Relaxed structures from a DFT study of interstitial Mg at the perfect basal screw dislocation in AlN (P63mc)

They can include metastable forms and reference structures, such as a clean host or a free molecule. Learned potentials proposed many of the starting structures, and made any amorphous part.

The defect in the dipole's cell (Al288MgN288, charge +2), relaxed in r2SCAN:
577
Lattice="16.2484 -14.9327 1.5532 16.1962 14.9327 -1.5536 0 0 12.4276" pbc="T T T"
N 22.73 7.175 -0.651
Al 10.149 7.735 -0.611
Al 20.937 7.773 -0.485
N 20.947 9.666 -0.455
Al 12.019 10.137 -0.454
N 20.91 4.73 -0.398
Al 11.947 5.258 -0.392
N 11.941 7.16 -0.443
N 17.342 7.163 -0.376
Al 15.549 7.739 -0.366
N 15.56 9.631 -0.361
Al 17.351 10.24 -0.357
N 15.541 4.664 -0.294
Al 17.327 5.273 -0.314
N 17.357 12.133 -0.28
Al 15.574 12.713 -0.254
N 11.925 2.18 -0.174
N 17.307 2.176 -0.159
Al 15.518 2.77 -0.155
N 15.542 -0.32 0.1
N 20.848 -0.337 0.109
Al 17.314 0.278 0.052
Al 11.955 0.276 0.153
N 3.775 2.198 0.195
Al 15.551 -2.218 0.259
Al 29.053 2.754 0.252
N 11.963 -2.815 0.362
Al 20.936 -2.199 0.352
N 10.2 -0.317 0.355
Al 10.179 -2.202 0.512
N 25.391 2.071 0.459
Al 7.441 2.785 0.52
N 10.162 -5.281 0.646
Al 22.763 -4.669 0.609
N 22.782 -2.708 0.596
N 7.44 4.687 0.584
Al 25.447 5.261 0.676
Al 26.556 -2.504 0.789
N 26.419 -5.272 0.91
Al 6.542 -4.669 0.939
N 26.609 -0.593 0.908
Al 23.653 2.826 0.912
Al 9.225 5.265 0.949
N 9.22 7.183 0.931
Al 23.645 7.769 0.877
N 6.532 -2.772 0.97
N 23.653 4.7 0.96
Al 20.003 5.311 1.15
N 20.026 7.193 1.086
Al 12.863 7.712 1.125
N 12.882 9.598 1.123
Al 20.037 10.253 1.115
N 28.304 -2.918 1.184
Al 4.744 -2.2 1.181
N 9.177 2.183 1.228
N 12.85 4.674 1.189
N 18.224 4.685 1.247
Al 14.647 5.252 1.247
N 14.653 7.144 1.19
Al 18.232 7.767 1.171
N 18.243 9.657 1.19
Al 14.673 10.211 1.196
Al 6.486 0.323 1.313
N 19.979 2.197 1.296
N 14.678 12.105 1.281
Al 18.246 12.73 1.284
N 4.727 -0.303 1.386
Al 28.256 0.213 1.388
N 14.623 2.176 1.419
Al 12.835 2.776 1.366
Al 18.189 2.793 1.365
N 31.813 -0.322 1.465
Al 1.144 0.289 1.48
N 18.201 -0.32 1.64
Al 14.641 0.275 1.638
Al 19.941 0.304 1.568
N 14.651 -12.76 1.71
Al 18.241 -12.144 1.718
N 12.868 -0.318 1.723
N 14.655 -2.812 1.831
Al 18.243 -2.221 1.819
N 28.101 2.099 1.788
Al 4.682 2.803 1.789
N 18.25 -10.245 1.859
Al 14.649 -9.68 1.889
Al 20.042 -9.649 1.935
N 14.644 -7.785 1.936
Al 18.244 -7.181 1.937
N 18.257 -5.284 1.919
Al 14.651 -4.708 1.924
N 20.055 -2.803 1.922
Al 12.864 -2.214 1.886
Al 9.223 0.266 1.9
N 6.438 2.179 1.945
N 12.852 -10.289 1.978
N 20.046 -7.751 2.016
Al 12.85 -7.198 2.021
N 12.859 -5.304 2.018
Al 20.049 -4.702 1.987
Al 26.311 2.666 2.05
N 9.242 -2.784 2.111
Al 6.503 5.265 2.124
N 9.243 -7.778 2.211
Al 23.67 -7.172 2.23
N 23.693 -5.229 2.205
Al 9.251 -4.681 2.211
Al 23.634 -2.309 2.235
N 26.333 4.584 2.195
Al 25.505 -4.729 2.449
Al 25.745 -0.863 2.382
N 7.46 -5.267 2.466
N 25.545 -2.765 2.468
Al 7.461 -2.189 2.511
N 23.989 -0.4 2.454
N 10.155 4.679 2.547
Al 22.708 5.308 2.508
N 22.724 7.188 2.451
Al 10.144 7.74 2.504
N 22.635 2.238 2.583
Al 20.931 7.783 2.622
N 3.837 -2.787 2.733
N 7.506 -0.294 2.72
N 20.912 4.722 2.703
Al 11.945 5.259 2.718
N 11.936 7.16 2.67
N 17.34 7.165 2.733
Al 15.547 7.743 2.745
N 20.945 9.671 2.653
Al 11.992 10.167 2.667
Al 29.148 -2.261 2.784
Al 10.149 2.787 2.769
Al 20.836 2.854 2.798
N 15.542 4.667 2.815
Al 17.326 5.274 2.796
N 15.556 9.636 2.753
Al 17.347 10.243 2.753
N 17.344 12.137 2.828
N 29.123 -0.367 2.95
Al 22.484 0.449 2.886
N 11.925 2.179 2.933
Al 15.557 12.715 2.857
N 2.037 -0.305 3.009
Al 3.816 0.305 2.989
Al 30.893 0.263 3.027
N 17.312 2.18 2.951
Al 15.52 2.772 2.955
N 17.34 -12.746 3.249
N 15.544 -0.318 3.212
N 20.9 -0.325 3.19
Al 17.314 0.283 3.171
Al 15.549 -12.162 3.28
Al 11.955 0.276 3.26
N 3.773 2.197 3.301
N 15.551 -10.268 3.426
Al 17.344 -9.666 3.42
N 17.348 -2.806 3.382
Al 15.549 -2.218 3.366
Al 29.025 2.746 3.352
N 20.954 -10.228 3.488
N 17.344 -7.77 3.484
Al 15.546 -7.192 3.487
N 15.554 -5.296 3.478
Al 17.345 -4.704 3.463
N 11.962 -2.816 3.468
Al 20.948 -2.239 3.483
N 10.2 -0.317 3.461
Al 11.934 -9.703 3.555
N 11.934 -7.803 3.582
Al 20.953 -7.183 3.587
N 20.97 -5.277 3.562
Al 11.956 -4.706 3.575
Al 10.179 -2.201 3.618
Al 7.439 2.784 3.625
Al 10.151 -7.178 3.745
N 7.438 4.685 3.688
N 22.757 -7.756 3.758
N 10.16 -5.285 3.751
Al 22.759 -4.715 3.767
N 22.763 -2.796 3.787
N 25.28 2.22 3.752
Al 25.426 5.248 3.777
N 26.405 -5.266 4.03
Al 6.543 -4.67 4.043
N 26.477 -0.495 4.023
N 9.222 7.164 4.04
Al 23.641 7.772 3.985
N 6.532 -2.774 4.075
Al 24.915 0.459 4.107
Al 23.535 2.881 4.12
N 23.601 4.726 4.066
Al 9.225 5.256 4.057
N 20.028 7.191 4.193
Al 12.856 7.723 4.236
N 12.868 9.613 4.233
Al 20.036 10.257 4.222
N 28.266 -2.875 4.325
Al 26.508 -2.379 4.25
Al 4.743 -2.2 4.286
N 9.176 2.181 4.333
N 12.851 4.669 4.294
Al 20.008 5.31 4.265
N 14.647 7.148 4.297
Al 18.233 7.768 4.278
N 18.245 9.657 4.296
Al 14.661 10.219 4.308
Al 6.485 0.322 4.419
N 19.995 2.193 4.41
N 18.23 4.682 4.354
Al 14.645 5.255 4.355
N 14.661 12.117 4.396
Al 18.244 12.732 4.388
N 4.727 -0.303 4.491
Al 28.166 0.235 4.505
N 14.625 2.175 4.527
Al 12.837 2.773 4.472
Al 18.196 2.789 4.478
N 31.78 -0.321 4.569
Al 1.123 0.287 4.585
N 18.24 -0.315 4.742
Al 14.642 0.275 4.748
Al 19.994 0.307 4.718
N 14.624 -12.769 4.812
Al 18.238 -12.147 4.825
N 12.87 -0.32 4.83
N 14.655 -2.812 4.937
Al 18.24 -2.218 4.926
N 28.071 2.131 4.893
Al 4.679 2.799 4.896
N 18.248 -10.249 4.965
Al 14.642 -9.683 4.992
Al 20.04 -9.654 5.043
N 14.641 -7.787 5.041
Al 18.243 -7.184 5.044
N 18.253 -5.286 5.026
Al 14.65 -4.708 5.029
N 20.041 -2.802 5.027
Al 12.864 -2.216 4.992
Al 9.222 0.264 5.005
N 12.843 -10.295 5.08
N 20.044 -7.757 5.124
Al 12.848 -7.196 5.121
N 12.858 -5.304 5.12
Al 20.042 -4.707 5.096
N 6.437 2.177 5.051
N 9.242 -2.784 5.216
Al 26.32 2.786 5.229
Al 6.499 5.253 5.234
N 9.234 -7.787 5.313
Al 23.671 -7.199 5.346
N 23.691 -5.289 5.325
Al 9.25 -4.68 5.316
N 26.337 4.664 5.316
Al 23.741 -2.233 5.361
N 23.96 -0.322 5.42
N 7.459 -5.265 5.573
Al 25.49 -4.753 5.602
Al 7.461 -2.189 5.617
Al 22.699 5.323 5.639
N 22.723 7.199 5.566
Al 10.147 7.718 5.619
N 25.508 -2.847 5.706
N 10.156 4.669 5.654
Al 20.929 7.786 5.731
N 3.834 -2.784 5.838
N 7.506 -0.294 5.826
N 22.63 2.203 5.764
N 20.914 4.713 5.815
Al 11.948 5.251 5.824
N 11.94 7.145 5.777
N 17.341 7.163 5.838
Al 15.548 7.744 5.849
N 20.944 9.674 5.758
Al 11.963 10.194 5.775
Al 29.13 -2.238 5.92
Al 10.15 2.781 5.875
Al 20.856 2.835 5.936
N 15.544 4.665 5.92
Al 17.33 5.272 5.904
N 15.558 9.636 5.854
Al 17.348 10.243 5.859
N 17.348 12.137 5.933
N 11.926 2.175 6.038
Al 15.562 12.719 5.962
N 2.033 -0.303 6.107
N 29.057 -0.34 6.068
Al 3.813 0.304 6.092
Al 30.861 0.266 6.135
N 17.319 2.177 6.059
Al 15.525 2.77 6.062
N 15.555 -0.318 6.316
N 20.91 -0.326 6.318
Al 17.331 0.28 6.277
N 17.33 -12.748 6.352
Al 15.539 -12.165 6.379
Al 11.955 0.273 6.366
Al 22.571 0.398 6.357
N 3.77 2.195 6.407
N 15.547 -10.27 6.527
Al 17.341 -9.667 6.525
N 17.347 -2.804 6.488
Al 15.55 -2.218 6.472
Al 29.037 2.76 6.453
N 20.95 -10.235 6.595
N 17.342 -7.771 6.59
Al 15.544 -7.191 6.592
N 15.553 -5.295 6.583
Al 17.343 -4.703 6.57
N 11.962 -2.816 6.574
Al 20.95 -2.237 6.58
N 10.2 -0.318 6.567
Al 11.942 -9.675 6.659
N 11.939 -7.784 6.686
Al 20.953 -7.186 6.695
N 20.965 -5.279 6.666
Al 11.956 -4.707 6.68
Al 10.179 -2.202 6.724
Al 7.439 2.778 6.732
Al 10.149 -7.179 6.848
N 22.752 -2.793 6.839
Al 25.08 0.31 6.841
N 25.332 2.186 6.798
N 7.435 4.675 6.796
N 22.749 -7.776 6.869
N 10.159 -5.285 6.855
Al 22.757 -4.709 6.851
Al 25.429 5.285 6.896
N 9.214 7.142 7.147
Al 23.64 7.786 7.098
N 26.41 -5.317 7.153
Al 6.542 -4.667 7.15
N 6.532 -2.771 7.181
Al 23.59 2.857 7.245
N 23.623 4.719 7.17
Al 9.222 5.242 7.163
Al 26.448 -2.238 7.325
N 20.03 7.186 7.299
Al 12.858 7.726 7.333
N 12.872 9.617 7.324
Al 20.038 10.258 7.329
N 28.217 -2.843 7.437
Al 4.744 -2.199 7.391
N 9.177 2.18 7.442
N 12.853 4.661 7.4
Al 20.011 5.302 7.378
N 14.649 7.147 7.402
Al 18.235 7.765 7.384
N 18.248 9.655 7.4
Al 14.664 10.218 7.409
Al 6.485 0.32 7.526
N 19.995 2.186 7.531
N 18.232 4.679 7.462
Al 14.645 5.254 7.459
N 14.671 12.113 7.498
Al 18.25 12.733 7.492
N 4.726 -0.303 7.595
N 14.626 2.172 7.631
Al 12.838 2.768 7.577
Al 18.202 2.785 7.591
N 26.479 -0.383 7.693
N 31.79 -0.316 7.66
Al 1.13 0.29 7.684
Al 28.201 0.271 7.695
Al 20.002 0.297 7.85
N 14.625 -12.767 7.915
Al 18.235 -12.147 7.928
N 12.87 -0.32 7.935
N 18.242 -0.317 7.855
Al 14.644 0.273 7.851
N 14.655 -2.811 8.043
Al 18.241 -2.219 8.033
N 28.126 2.171 8.008
Al 4.679 2.799 8.001
N 18.246 -10.249 8.069
Al 14.647 -9.676 8.095
Al 20.038 -9.656 8.149
N 14.644 -7.782 8.147
Al 18.243 -7.183 8.15
N 18.251 -5.286 8.131
Al 14.651 -4.706 8.136
N 20.041 -2.798 8.13
Al 12.864 -2.216 8.098
N 23.786 -0.269 8.133
Al 9.222 0.263 8.112
N 12.85 -10.279 8.177
N 20.041 -7.76 8.23
Al 12.851 -7.189 8.228
N 12.859 -5.298 8.228
Al 20.042 -4.703 8.202
N 6.436 2.176 8.159
N 9.242 -2.782 8.323
Al 26.354 2.776 8.292
Al 6.499 5.252 8.339
N 9.233 -7.76 8.425
Al 23.669 -7.204 8.447
N 23.683 -5.295 8.417
Al 9.252 -4.679 8.423
Al 23.693 -2.231 8.39
N 26.35 4.666 8.407
N 7.457 -5.255 8.681
Al 25.482 -4.737 8.681
Al 7.461 -2.19 8.724
Al 22.713 5.315 8.742
N 22.725 7.196 8.67
Al 10.149 7.708 8.706
N 25.461 -2.834 8.782
N 10.156 4.671 8.765
Al 20.932 7.784 8.837
N 3.839 -2.784 8.945
N 7.505 -0.295 8.932
N 22.658 2.201 8.858
N 20.924 4.707 8.925
Al 11.949 5.248 8.927
N 11.943 7.141 8.876
N 17.343 7.161 8.944
N 20.945 9.673 8.865
Al 11.971 10.18 8.869
Al 29.14 -2.232 9.014
Al 10.15 2.781 8.985
Al 20.884 2.819 9.048
N 15.542 4.664 9.025
Al 17.329 5.27 9.009
Al 15.551 7.74 8.953
N 15.566 9.631 8.954
Al 17.354 10.241 8.962
N 17.361 12.134 9.036
N 11.926 2.176 9.146
Al 15.581 12.718 9.06
N 2.039 -0.301 9.209
N 29.159 -0.337 9.185
Al 3.817 0.306 9.197
Al 30.919 0.277 9.245
N 17.312 2.177 9.164
Al 15.522 2.769 9.167
N 15.548 -0.319 9.421
N 20.957 -0.308 9.44
Al 25.391 0.216 9.392
Al 17.323 0.281 9.38
N 17.334 -12.746 9.458
Al 15.545 -12.159 9.482
Al 11.955 0.273 9.473
Al 22.689 0.37 9.459
N 3.772 2.197 9.514
N 15.549 -10.264 9.632
Al 17.343 -9.665 9.631
N 17.346 -2.807 9.594
Al 15.55 -2.218 9.579
Al 29.064 2.773 9.565
N 20.949 -10.234 9.702
N 17.344 -7.769 9.697
Al 15.547 -7.188 9.699
N 15.553 -5.294 9.691
Al 17.345 -4.703 9.677
N 11.963 -2.813 9.682
Al 20.948 -2.22 9.681
N 10.199 -0.316 9.675
Al 11.952 -9.673 9.762
N 11.943 -7.78 9.792
Al 20.951 -7.187 9.798
N 20.961 -5.285 9.769
Al 11.958 -4.703 9.789
Al 10.179 -2.201 9.832
N 25.391 2.143 9.83
Al 7.44 2.784 9.842
Al 22.749 -4.706 9.934
N 22.738 -2.796 9.907
N 7.437 4.684 9.905
N 22.748 -7.778 9.974
Al 10.155 -7.167 9.957
N 10.162 -5.276 9.963
Al 25.444 5.29 9.988
N 26.416 -5.332 10.228
Al 23.644 7.775 10.205
Al 6.542 -4.666 10.261
N 6.532 -2.771 10.29
Al 26.463 -2.26 10.339
Al 23.639 2.847 10.304
N 23.656 4.724 10.259
Al 9.225 5.255 10.271
N 9.217 7.166 10.255
N 20.029 7.189 10.403
Al 12.864 7.711 10.43
N 12.886 9.595 10.416
Al 20.039 10.254 10.438
N 28.233 -2.858 10.534
Al 4.744 -2.199 10.5
N 12.852 4.668 10.509
Al 20.01 5.305 10.477
N 14.655 7.142 10.508
Al 18.235 7.764 10.49
N 18.247 9.655 10.509
Al 14.677 10.21 10.507
N 26.575 -0.397 10.614
Al 6.486 0.322 10.633
N 9.178 2.183 10.551
N 19.983 2.189 10.63
N 18.228 4.681 10.567
Al 14.647 5.25 10.566
N 14.701 12.102 10.593
Al 18.251 12.731 10.602
N 4.727 -0.302 10.704
N 14.623 2.174 10.738
Al 12.836 2.772 10.685
Al 18.199 2.786 10.693
N 31.824 -0.317 10.772
Al 1.151 0.293 10.794
Al 28.281 0.254 10.765
N 18.227 -0.317 10.95
Al 19.993 0.297 10.944
N 14.652 -12.757 11.028
Al 18.239 -12.144 11.034
N 12.867 -0.319 11.043
N 23.925 -0.319 11.009
Al 14.64 0.274 10.956
Al 18.244 -2.218 11.136
N 28.147 2.155 11.113
Al 4.681 2.802 11.109
N 18.248 -10.246 11.177
Al 14.654 -9.672 11.204
N 18.253 -5.286 11.24
Al 14.652 -4.707 11.244
N 14.656 -2.812 11.151
N 20.043 -2.808 11.23
Al 12.864 -2.215 11.207
Al 9.223 0.265 11.221
N 12.858 -10.27 11.289
Al 20.041 -9.651 11.257
N 14.648 -7.779 11.255
N 20.045 -7.754 11.341
Al 12.854 -7.191 11.337
Al 18.244 -7.182 11.258
N 12.86 -5.299 11.337
Al 20.045 -4.702 11.303
N 6.438 2.178 11.266
Al 26.373 2.781 11.346
N 9.242 -2.783 11.432
Al 23.724 -2.211 11.417
Al 6.502 5.262 11.45
N 9.243 -7.756 11.53
Al 23.66 -7.2 11.549
N 23.665 -5.291 11.516
Al 9.251 -4.68 11.532
N 26.354 4.657 11.507
Al 25.469 -4.782 11.734
N 7.458 -5.261 11.79
N 25.463 -2.901 11.778
Al 7.462 -2.189 11.832
Al 22.72 5.278 11.836
N 22.669 2.341 11.876
N 10.156 4.68 11.871
N 7.505 -0.294 12.04
N 3.84 -2.787 12.054
Al 29.183 -2.244 12.095
Al 25.547 0.238 12.063
Al 10.15 2.787 12.092
Al 20.888 2.843 12.12
N 29.2 -0.353 12.277
N 2.043 -0.303 12.325
Al 3.82 0.307 12.308
Al 30.944 0.277 12.351
Mg 22.665 0.392 12.353
N 17.344 -12.743 12.569
Al 15.555 -12.155 12.596
N 15.552 -10.261 12.744
Al 17.346 -9.663 12.74
N 17.35 -2.806 12.702
N 20.953 -10.23 12.81
N 17.345 -7.768 12.805
Al 15.547 -7.19 12.808
N 15.554 -5.294 12.8
Al 17.346 -4.703 12.783
Al 11.958 -9.678 12.873
N 11.945 -7.785 12.902
Al 20.957 -7.174 12.907
N 20.977 -5.263 12.88
Al 11.958 -4.706 12.898
N 22.754 -7.762 13.088
Al 10.157 -7.174 13.067
